First-principles data

Compound & Case & Theory & Remark & Isotropic component of the tin-119 hyperfine tensor [MHz] & A$_{dip}$(¹¹⁹Sn) (A∥ = A$_{iso}$ + 2A_dip) [MHz] \\
\hline
tetragonal rutile tin dioxide & Pt dopant on a Sn site (Pt$_{Sn}$), charge +1, spin 1/2, about D2h symmetry, nucleus: Sn with 6 O at 2.06 to 2.07 Å, 4.77 Å from the atom with the most spin, mean of 4 alike & DFT-HSE06 & the isotropic part lacks core polarization & 2.31 & -0.31 \\